First-principles data

Calculations on the reaction Si3H8 → SiH2(SiH3)* + SiH3* on adsorbate-free Ge(100) with p(2×2) dimer buckling (1.28 nm² cell, gas at 10 Pa) with transition-state theory on r2SCAN+rVV10 (remark: this method missed its lab check on sticking probabilities; a lower path may exist; with estimated vibrations) yield a log10(net TOF / s⁻¹) at 150 °C, without competing reactions of -3.3, a log10(net TOF / s⁻¹) at 250 °C, without competing reactions of -2.9, a log10(net TOF / s⁻¹) at 350 °C, without competing reactions of -2.5 and a log10(net TOF / s⁻¹) at 450 °C, without competing reactions of -2.3.
With optB88-vdW//r2SCAN+rVV10, we obtain for the reaction C4H7O* + H2 → C4H8O + H* at a full inhibitor layer of butanoic acid (bound by nPrCOOH → C4H7O* + O* + ½ H2; 3.9 per nm²) on Mo (110), bare (1.54 nm² cell) (remark: r2SCAN+rVV10 missed its lab check on layers' densities and losses) an energy change of reaction from isolated reactants to adsorbed products of -0.22 eV, an energy of the separated products relative to the separated reactants of 1.37 eV, an annealed-surface reaction energy, separated reactants to separated products of 1.17 eV and an energy cost of desorbing the volatile by-product of 1.59 eV.
Calculations on the reaction MoCl5 → MoCl5* (in which the surface's O-H bond parts) on (3 OH + 1 H2O) per 4 top Ga atoms on GaN(0001) (1.05 nm² cell, gas at 10 Pa) with transition-state theory on HSE06-D3(BJ)//r2SCAN+rVV10 (remark: r2SCAN+rVV10 missed its lab check on sticking probabilities; a lower, reacted state exists; from a constrained structure, not a true saddle; includes a surface proton's move; the polar slab has an unscreened field; the product can fall back, so it assumes a further step that takes 1 s; the slab has a lower form; with estimated vibrations) yield a log10(net TOF / s⁻¹) at 150 °C, without competing reactions of -6.4, a log10(net TOF / s⁻¹) at 250 °C, without competing reactions of -4.5, a log10(net TOF / s⁻¹) at 350 °C, without competing reactions of -3.9 and a log10(net TOF / s⁻¹) at 450 °C, without competing reactions of -4.1.
With transition-state theory on optB88-vdW//r2SCAN+rVV10, we obtain for the reaction [C7H17NO2Si]H* + Ru(EtCp)2 → [C7H17NO2Si]Ru(EtCp)* + EtCpH (Ru(EtCp)2 = bis(ethylcyclopentadienyl)ruthenium) at a full inhibitor layer of (3-aminopropyl)triethoxysilane (bound by APTES + H* → SiC7H18NO2* + C2H6O; 1.4 per nm²) on OH-terminated amorphous SiO2 (4.1 OH nm⁻²) (1.45 nm² cell, gas at 10 Pa) (remark: not checked against measurements; one patch of a glass that a learned potential made; the separated products may be too high; the slab has a lower form; with estimated vibrations) an Arrhenius activation energy for desorption of the gaseous product at 250 °C of 1.11 eV and a log10(k_des/s⁻¹) of the gaseous product at 250 °C of 9.8.
Calculations on MoO2Cl2 adsorbed on a full inhibitor layer of aniline (bound by aniline + OH* → C6H6N* + H2O; 4.6 per nm²), less one molecule per cell, on (-111) facet of monoclinic HfO2 bearing 2.3 terminal and 2.3 bridging hydroxyl (OH) groups per square nanometer (1.31 nm² cell) with HSE06-D3(BJ)//r2SCAN+rVV10 (remark: not checked against measurements) yield a molecular adsorption energy (negative if bound) of -1.38 eV.
Calculations on the reaction O-[C3H9Si]* + Hf(NMe2)4 → O-Hf(NMe2)3* + [C3H9Si]NMe2 (Hf(NMe2)4 = tetrakis(dimethylamido)hafnium) at a full inhibitor layer of (dimethylamino)trimethylsilane (bound by SiMe3(NMe2) + H* → SiC3H9* + C2H7N; 2.8 per nm²) on hydroxyl-covered wurtzite ZnO(0001) (bridging OH coverage 5.6 nm⁻²) (1.44 nm² cell) with r2SCAN+rVV10 (remark: not checked against measurements; the polar slab has an unscreened field) yield an energy change of reaction from isolated reactants to adsorbed products of 1.48 eV.
Calculations on the reaction [C2H3O2]* + MoO2(acac)2 → acac* + [C2H3O2]MoO2(acac)* (MoO2(acac)2 = bis(acetylacetonato)dioxomolybdenum) at a full inhibitor layer of acetic acid (bound by AcOH + OH* → C2H3O2* + H2O; 5.4 per nm²), less one molecule per cell, on OH-terminated amorphous Al2O3 (7.2 OH nm⁻²) (1.11 nm² cell, gas at 10 Pa) with transition-state theory on HSE06-D3(BJ)//r2SCAN+rVV10 (remark: not checked against measurements; from a constrained structure, not a true saddle; one patch of a glass that a learned potential made; the reference layer relaxed to a lower form; the slab has a lower form; with estimated vibrations) yield a log10 of the rate constant from the adsorbed state in s⁻¹ at 250 °C of -13.6.
Calculations on the reaction [C4H9S]* + AlHMe2 → Me* + [C4H9S]AlHMe (AlHMe2 = hydridodimethylaluminium) at a full inhibitor layer of butanethiol (bound by BuSH → C4H9S* + ½ H2; 5.6 per nm²) on bare TiN(100) (1.78 nm² cell) with r2SCAN+rVV10 (remark: not checked against measurements; other bonds change too; the reference layer relaxed to a lower form) yield an energy of the separated products relative to the separated reactants of 1.18 eV.
Calculations on H2 adsorbed on amorphous Si3N4 with 4.3 NH2 and 4.3 NH per nm², carrying the product of N-H* + Ru(acac)2(CO)2 → N-Ru(acac)(CO)2* + Hacac (2.33 nm² cell, gas at 10 Pa) with transition-state theory on rev-vdW-DF2//r2SCAN+rVV10 (remark: not checked against measurements; one patch of a glass that a learned potential made; the precursor's own reaction is doubtful; the slab has a lower form) yield a log10 θ_eq of the intact molecule at 250 °C, neglecting reactions of -8.1.
Calculations on the reaction Ru(EtCp)2 → Ru(EtCp)* + EtCp* (Ru(EtCp)2 = bis(ethylcyclopentadienyl)ruthenium) at a full inhibitor layer of butanethiol (bound by BuSH → C4H9S* + ½ H2; 6.1 per nm²) on W (110), bare (1.48 nm² cell, gas at 10 Pa) with transition-state theory on rev-vdW-DF2//r2SCAN+rVV10 (remark: not checked against measurements; from a constrained structure, not a true saddle; the inhibitors move aside, over an unknown barrier; with estimated vibrations) yield a log10 of the rate constant from the adsorbed state in s⁻¹ at 250 °C of -88.5.
With r2SCAN+rVV10, we obtain for the reaction Si-H* + Ge2H6 → Si-GeH2(GeH3)* + H2 on Si(110), with one H on each top Si atom (1.25 nm² cell) a product-state length of the newly formed Ge–Si bond of 2.40 Å.
With transition-state theory on HSE06-D3(BJ)//r2SCAN+rVV10, we obtain for HfCl4 adsorbed on rutile SnO2(110) terminated by 4.7 terminal and 4.7 bridging OH groups per nm² (1.29 nm² cell) (remark: not checked against measurements; sensitive to the slab's thickness) an E_a(molecular desorption, 250 °C) in the Arrhenius rate law of 2.04 eV, a log10 of the first-order rate constant for molecular desorption in s⁻¹ at 150 °C of -7.5, a log10 of the first-order rate constant for molecular desorption in s⁻¹ at 250 °C of -2.9, a log10 of the first-order rate constant for molecular desorption in s⁻¹ at 350 °C of 0.3 and a log10 of the first-order rate constant for molecular desorption in s⁻¹ at 450 °C of 2.5.
Calculations on the reaction CCTBA → C12H9Co2O6* + H* (by C-H scission; CCTBA = dicobalt hexacarbonyl tert-butylacetylene) at a full inhibitor layer of (dimethylamino)trimethylsilane (bound by SiMe3(NMe2) → SiC5H14N* + ½ H2; 1.9 per nm²) on Ru (0001), bare (1.57 nm² cell) with r2SCAN+rVV10 (remark: not checked against measurements; other bonds change too; the inhibitors move aside, over an unknown barrier) yield an energy change of reaction from isolated reactants to adsorbed products of -3.30 eV.
Calculations on the reaction Mo(PhEt)* + H2 → MoH(PhEt·H)* on AlN(0001), with NH2 on three in four of the top Al atoms and NH3 on the rest, carrying the product of Mo(PhEt)2 → Mo(PhEt)* + PhEt (1.00 nm² cell, gas at 10 Pa) with transition-state theory on optB88-vdW//r2SCAN+rVV10 (remark: not checked against measurements; a higher saddle may lie on the way; a lower path may exist; its electronic state is in doubt; the adsorbed and transition states count from slightly different forms of the surface; the polar slab has an unscreened field; the precursor's own reaction is doubtful; the reference surface relaxed to a lower form; with estimated vibrations) yield a log10 of the rate constant from the adsorbed state in s⁻¹ at 250 °C of 2.6.
With transition-state theory on rev-vdW-DF2//r2SCAN+rVV10, we obtain for the reaction [C4H9O3P]H* + Hf(NMe2)4 → [C4H9O3P]Hf(NMe2)3* + HNMe2 (Hf(NMe2)4 = tetrakis(dimethylamido)hafnium) at a full inhibitor layer of butylphosphonic acid (bound by BuPO3H2 → PC4H10O3* + ½ H2; 4.8 per nm²) on Pt (111), bare (1.67 nm² cell, gas at 10 Pa) (remark: not checked against measurements; a chelated product may be lower; an upper limit; with estimated vibrations) an Arrhenius activation energy for desorption of the gaseous product at 250 °C of 0.66 eV and a log10(k_des/s⁻¹) of the gaseous product at 250 °C of 11.1.
With transition-state theory on optB88-vdW//r2SCAN+rVV10, we obtain for the reaction C4H9S* + H2 → Et2S + H* at a full inhibitor layer of diethyl sulfide (bound by Et2S → C4H9S* + ½ H2; 2.7 per nm²) on Cu (111), bare (1.48 nm² cell, gas at 10 Pa) (remark: r2SCAN+rVV10 missed its lab check on layers' densities and losses) a log10 of the backward rate constant (s⁻¹) at 250 °C of -0.5 and a log10 of the reaction probability per impingement at T = 250 °C of -8.8.
With ωB97M-V//r2SCAN+rVV10, we obtain for the reaction Cl* + PH2(tBu) → PH(tBu)* + HCl (PH2(tBu) = (tert-butyl)phosphine) on Si0.5Ge0.5(100)-(2×1) with the dangling bond of each dimer atom saturated by one Cl (1.22 nm² cell) (remark: r2SCAN+rVV10 missed its lab check on barriers; one random arrangement of the alloy) a transition-state energy relative to the separated reactants of 0.29 eV and a largest barrier from a minimum on the path itself of 0.73 eV.
Calculations on the reaction Si-H* + Mo(PhEt)2 → Si-Mo(PhEt)(PhEt·H)* (Mo(PhEt)2 = bis(ethylbenzene)molybdenum) on 4H-SiC(0001), with one H on each top Si atom (0.98 nm² cell, gas at 10 Pa) with transition-state theory on optB88-vdW//r2SCAN+rVV10 (remark: r2SCAN+rVV10 missed its lab check on sticking probabilities; a higher saddle may lie on the way; a lower path may exist; a structure isn't fully relaxed; crowded by its periodic images; on the hexagonally stacked one of this polytype's two terraces; other bonds change too; the product can fall back, so it assumes a further step that takes 1 s; with estimated vibrations) yield a log10(net TOF / s⁻¹) at 150 °C, without competing reactions of -37.5, a log10(net TOF / s⁻¹) at 250 °C, without competing reactions of -33.0, a log10(net TOF / s⁻¹) at 350 °C, without competing reactions of -29.9 and a log10(net TOF / s⁻¹) at 450 °C, without competing reactions of -27.7.
Calculations on the reaction [C2H5O]* + HfCl4 → Cl* + [C2H5O]HfCl3 at a full inhibitor layer of ethanol (bound by EtOH → C2H5O* + ½ H2; 5.4 per nm²), less one molecule per cell, on Co (0001), bare (1.47 nm² cell, gas at 10 Pa) with transition-state theory on r2SCAN+rVV10 (remark: not checked against measurements; other bonds change too; the reference layer relaxed to a lower form; with estimated vibrations) yield a log10 of the frequency factor for desorption of the gaseous product in s⁻¹ at 250 °C of 19.3 and a log10(k_des/s⁻¹) of the gaseous product at 250 °C of 10.3.
Calculations on the reaction Ru(tmm)(CO)3 → C7H5O3Ru* + H* (by C-H scission, and then H2O leaves to the gas; Ru(tmm)(CO)3 = tricarbonyl(trimethylenemethane)ruthenium) at a full inhibitor layer of 3-hexyne (bound by hexyne + H* → C6H11*; 2.8 per nm²) on (0001) surface of wurtzite CoO bearing 5.7 bridging OH groups per square nanometre, representing cobalt native oxide (1.40 nm² cell, gas at 10 Pa) with transition-state theory on optB88-vdW//r2SCAN+rVV10 (remark: not checked against measurements; this method nearly closes the oxide's gap; with estimated vibrations) yield an Arrhenius activation energy for desorption of the gaseous product at 250 °C of 1.02 eV and a log10(k_des/s⁻¹) of the gaseous product at 250 °C of 6.9.
Calculations on tetrakis(dimethylamido)hafnium adsorbed on a full inhibitor layer of acetylacetone (enol) (bound by Hacac + OH* → C5H7O2* + H2O; 3.0 per nm²), less one molecule per cell, on hydroxylated monoclinic ZrO2(-111), with 4.5 bridging OH per nm² (1.33 nm² cell) with HSE06-D3(BJ)//r2SCAN+rVV10 (remark: not checked against measurements; the reference layer relaxed to a lower form) yield a molecular adsorption energy (negative if bound) of -1.21 eV.
Calculations on the reaction Ru(CO)3(dmbd·H)* + H2 → RuH(CO)3(dmbd·H)* + H* (with that H on an atom that held the fragment) on amorphous WO3 with 4.1 OH per nm² (a model of tungsten's native oxide), carrying the product of O-H* + Ru(dmbd)(CO)3 → O-Ru(CO)3(dmbd·H)* (1.46 nm² cell) with r2SCAN+rVV10 (remark: an unconfirmed saddle; one patch of a glass that a learned potential made) yield a transition-state Bader charge of the reacting O atom of -1.04 e and a transition-state Bader charge of the reacting Ru atom of 0.97 e.
With transition-state theory on rev-vdW-DF2//r2SCAN+rVV10, we obtain for bis(ethylcyclopentadienyl)ruthenium adsorbed on a full inhibitor layer of 3-hexyne (bound by hexyne + H* → C6H11*; 2.8 per nm²) on Cu2O(100) with bridging OH at an areal density of 5.6/nm², standing in for copper's native oxide (1.43 nm² cell) (remark: not checked against measurements; with estimated vibrations) a log10 of the first-order rate constant for molecular desorption in s⁻¹ at 150 °C of 12.0.